Formula & Symmetry & Theory & Energy of mixing from SrSb2 and CaSb2 in the P21/m structure [meV/atom] \\
\hline
ordered Sr$_{0.25}$Ca$_{0.75}$Sb$_{2}$ & No. 8 & HSE06 hybrid DFT & 4.518 \\